Simulation summary

monoclinic Hf2Si4TiV (space group Pm), vanadium-site Mo (Mo_V), 1 in 4 by r2SCAN (remark: doubtful: it includes the strain energy of another functional's geometry) → energy of substitution 0.25 eV
3R-molybdenum diselenide (space group R3m), 2D form, 1 layer by PBE+D3(BJ) → cleavage energy 0.56 J m-2
hexagonal boron nitride (BN) (space group P-6m2), 2D form, 2 layers by r2SCAN (remark: doubtful) → E_vac − E_VBM 6.10 eV
gold (Au), substitutional Ag (Ag_Au), 1 in 27 by PBE → lattice parameter a 4.154 Å, average of the 12 shortest interatomic distances from the doping site 2.930 Å, atomic volume change ΔΩ/Ω0 -0.081 %
SbBr3 (space group R-3), sheet, 1 layer by r²SCAN+D3(BJ) → electron affinity (EA) 3.79 eV
α-cristobalite silica (space group P4_12_12), (001)-oriented surface, 7.1 Å film by r2SCAN → surface energy γ 2.22 J m-2; vs expt.: SiO2 (phase not stated): mean surface energy = 0.287 J/m²
tetragonal As2BaCuRu (space group I-4m2) by PBE → mean density of states in a window of roughly ±0.4 eV centred on EF 0.765 states/eV per atom
tetragonal O4TiW (space group P-42_1m), (100)-oriented surface, 9.6 Å film by PBE → N(EF) 0.367 states/eV per atom
cubic ordered CdTe0.75S0.25 (space group P-43m) by HSE06 → theoretical energy band gap 1.50 eV
PtCoAl (space group I4mm), (100) surface, 6.9 Å film by LDA → electron work function 4.97 eV
trigonal HfO6Ta2 (space group P-3m1) by RPBE → mean density of states in a window of roughly ±0.2 eV centred on EF 0.323 states/eV per atom
rhombohedral CHf4N4Zr (space group R3m), N-site As (As_N) (site 4 of 4), 6.25% As by PBE → lattice parameter a 3.269 Å, c-axis length 40.00 Å, average of the 6 shortest interatomic distances from the doping site 2.497 Å, atomic volume change ΔΩ/Ω0 3.314 %
zinc-blende Si0.5Ge0.5, (110)-oriented surface, 9.8 Å film, hydrogen-capped by LAK (remark: doubtful: it includes the strain energy of another functional's geometry) → E_surf with the bulk solid and H2 molecules as reference states 0.151 J m-2
beta-germanium nitride (space group P6_3/m), (0001)-oriented surface, 6.2 Å film by HSE06@PBE → theoretical energy band gap 2.11 eV
orthorhombic BaFe2S3 (space group Cmcm), (110)-oriented surface, 20.3 Å film by PBE (remark: doubtful) → average nearest-neighbour interatomic distance 2.330 Å, film thickness (nucleus to nucleus) 18.98 Å, minimum interatomic distance 2.142 Å
orthorhombic AlLiSi2Y (space group Imm2), (100)-oriented surface, 8.1 Å film by PBE → average nearest-neighbour interatomic distance 2.610 Å, film thickness (nucleus to nucleus) 6.452 Å, minimum interatomic distance 2.341 Å
orthorhombic ordered Si2.5Ge1.5C (space group Imm2), (100)-oriented surface, 5.2 Å film by PBEsol → electron work function 4.79 eV
monoclinic GeO12Si4Sn (space group C2) by MACE-MPA-0 (machine-learned potential) → formation energy -2.52 eV atom⁻¹
tetragonal ordered Ge0.5Si0.5O2 (space group P-42_1m), Ge-site Sb (Sb_Ge), 1 in 4 by PBEsol → lattice parameter a 4.376 Å, c-axis length 5.714 Å, average of the 6 shortest interatomic distances from the doping site 2.047 Å, atomic volume change ΔΩ/Ω0 5.826 %
orthorhombic CoNiW2 (space group Pmmm), (110)-oriented surface, 8.6 Å film by PBEsol → mean density of states in a window of roughly ±0.2 eV centred on EF 0.985 states/eV per atom
hexagonal cupric oxide (CuO) (space group P6_3mc), (10-10)-oriented surface, 8.0 Å film by PBEsol → mean density of states in a window of roughly ±0.2 eV centred on EF 1.088 states/eV per atom
orthorhombic CLi (space group Immm), neutral Li-site vacancy (V_Li), under -1.2% of biaxial strain in the (001) plane, 32-atom cell, Li-rich by PBEsol → ΔEf 4.27 eV
monoclinic AlGaIn2P4 (space group Cm), neutral P-site vacancy (V_P) (site 7 of 8), 32-atom cell by PBEsol (remark: doubtful) → net spin magnetisation per cell 0.325 μ_B, largest local spin magnetic moment μ_spin 0.028 μ_B
tetragonal Al4CuIr (space group I422) by PBE (remark: doubtful: it includes the strain energy of another functional's geometry) → formation energy -0.42 eV atom⁻¹